DFT results

Formula & System & Functional & Remark & Result \\
\hline
Ru-for-Al substitution at the (211) twin boundary in θ-CuAl$_{2}$ & substituting for Al 0.6 Å from the boundary plane, one solute atom per 0.74 nm² & r²SCAN & not checked against measurements & segregation energy from a substitutional site in bulk CuAl2 (negative if bound) -1.12 eV \\
amorphous In-Ga-Zn oxide (In:Ga:Zn = 3:1:1) & O atom (bonded to 3 In and 1 Ga; 2.68 Å from the defect) at interstitial H (charge +1; as a hydroxyl; nearest metals In at 2.6 Å, Zn at 2.7 Å, In at 2.7 Å, Ga at 2.7 Å and In at 2.8 Å) & r²SCAN & such values missed their lab check; a learned potential made the glass & quadrupole coupling C_Q of ¹⁷O -2.36 MHz; field-gradient asymmetry η 0.74 \\
reactant complex for gas-phase abstraction from MoOF$_{4}$ by SiCl$_{3}$ to give MoOF$_{3}$ and SiCl$_{3}$F & doublet & r2SCAN-D4//ωB97X-D3(BJ) & not checked against measurements & enthalpy at 298 K relative to the separated reactants -19.9 kJ/mol \\
pair of neutral Kr and Pd atoms in vacuum & lowest electronic state found, the interaction energy over the bare nuclei's repulsion & scalar-relativistic r2SCAN & not checked against measurements & screening function (0.3 Å apart) 0.126; screening function (0.35 Å apart) 0.0993; screening function (0.4 Å apart) 0.0806; screening function (0.45 Å apart) 0.0641; screening function (0.5 Å apart) 0.0509; screening function (0.6 Å apart) 0.0340 \\